Simulation summary

| formula | symmetry | functional | energy above the ground-state hull [meV atom⁻¹] | cohesive energy of the solid [eV per atom] | density ρ [g/cm3] | formation energy per atom including spin-orbit coupling [eV per atom] |
|---|---|---|---|---|---|---|
| CsSbBr6 | No. 12 | r²SCAN+rVV10 | 39 | 2.46 | 4.10 | -0.898 |
| Tl2HgCl2 | No. 63 | r²SCAN+rVV10 | 62 | 2.52 | 7.96 | -0.830 |